Calculated properties

Calculations on MgB2TiO6 (space group No. 148) with DFT (PBEsol) yield a frequency of the lowest Γ-point optical mode (negative values denote imaginary frequencies) of 234.1 cm^-1, an orientationally averaged electronic relative permittivity εr,∞ of 4.304, a directionally averaged long-wavelength refractive index of 2.075 and a birefringence n∥ − n⊥ relative to the optic axis of -0.219.